DFT results

When interstitial H near the interface of amorphous SiO2 on monolayer MoS2 (0.4 Å into the monolayer MoS2 from interface 1, bonded to 1 O at charge +1, bonded to 1 H at charge -1) is calculated with TASK (remark: one site in one model; a metastable level in HSE06; the defect moves or rebonds away from this site; its depth differs with its charge; the same calculation in HSE06 missed its lab check), the thermodynamic charge transition level ε(0/-1) relative to the valence band maximum of monolayer MoS2 is 0.67 eV. When S_O near the a-HfO2/monolayer MoS2 interface (1.4 Å into the amorphous HfO2 from interface 2, at a site bonded to 3 Hf) is calculated with TASK (remark: one site in one model; a metastable level in HSE06; the glass itself may hold the carrier; includes a wider rearrangement of the stack; not converged with the cell's size; an unsure charge correction; the same calculation in HSE06 missed its lab check), the thermodynamic charge transition level ε(+6/+5) relative to the valence band maximum of monolayer MoS2 is 0.28 eV.